First-principles data

Q: What does CCSD(T)//ωB97X-D3(BJ) give for the gas-phase dissociative electron attachment e⁻ + SiCl2BrI → SiClBrI⁻ + Cl (remark: not checked against measurements)?
A: The 0 K thermochemical limit for the reaction is 1.35 eV.

Q: What does r2SCAN-D4//ωB97X-D3(BJ) give for the gas-phase dissociative ionization e⁻ + Ru(chd)(CO)3 → Ru(chd)(CO)2⁺ + CO + 2 e⁻ (chd: 1,3-cyclohexadiene) (remark: not checked against measurements)?
A: The 0 K thermochemical limit for the reaction is 8.84 eV.

Q: What does PBE0-D3(BJ)//ωB97X-D3(BJ) give for the gas-phase dissociative electron attachment e⁻ + TeH(OSiMe3) → Te(OSiMe3) + H⁻ (remark: not checked against measurements)?
A: The 0 K thermochemical limit for the reaction is 1.94 eV.

Task: estimate the B2GP-PLYP-D3(BJ)//ωB97X-D3(BJ) result for the gas-phase dissociative electron attachment e⁻ + MoCpF → MoF + Cp⁻ (remark: not checked against measurements).
Answer: 0 K thermochemical limit for the reaction 2.44 eV

Task: estimate the r2SCAN-D4//ωB97X-D3(BJ) result for the gas-phase ion-pair formation e⁻ + VH2 → VH⁺ + H⁻ + e⁻ (remark: not checked against measurements).
Answer: 0 K thermochemical limit for the reaction 8.97 eV

Task: estimate the r2SCAN-D4//ωB97X-D3(BJ) result for the gas-phase ion-pair formation e⁻ + RuCpH(CO)2 → RuCpH(CO)⁻ + CO⁺ + e⁻ (remark: not checked against measurements).
Answer: 0 K thermochemical limit for the reaction 15.00 eV

Task: estimate the B2GP-PLYP-D3(BJ)//ωB97X-D3(BJ) result for the gas-phase dissociative ionization e⁻ + HfCl(NH3) → HfCl⁺ + NH3 + 2 e⁻ (remark: not checked against measurements).
Answer: 0 K thermochemical limit for the reaction 8.15 eV

Task: estimate the r2SCAN-D4//ωB97X-D3(BJ) result for the electron-induced loss of a singly charged chlorine cation from gas-phase TiCl(OH)3 leaving neutral Ti(OH)3 and 2 free electrons (remark: not checked against measurements).
Answer: 0 K thermochemical limit for the reaction 17.53 eV

Task: estimate the ωB97M-V//ωB97X-D3(BJ) result for the gas-phase ion-pair formation e⁻ + W(CO)3 → W(CO)2⁻ + CO⁺ + e⁻ (remark: not checked against measurements; spin-contaminated).
Answer: 0 K thermochemical limit for the reaction 15.25 eV

Q: What does ωB97M-V//ωB97X-D3(BJ) give for the gas-phase dissociative ionization e⁻ + SiCl2(SMe) → SiCl(SMe)⁺ + Cl + 2 e⁻ (remark: not checked against measurements)?
A: The 0 K thermochemical limit for the reaction is 11.52 eV.

Task: estimate the B2GP-PLYP-D3(BJ)//ωB97X-D3(BJ) result for the electron-induced loss of a singly charged hydrogen cation from gas-phase MgH2 leaving neutral MgH and 2 free electrons (remark: not checked against measurements).
Answer: 0 K thermochemical limit for the reaction 16.45 eV

Task: estimate the PBE0-D3(BJ)//ωB97X-D3(BJ) result for the gas-phase dissociative ionization e⁻ + Sb(SiMe3)2 → Sb(SiMe3) + SiMe3⁺ + 2 e⁻ (remark: not checked against measurements).
Answer: 0 K thermochemical limit for the reaction 8.75 eV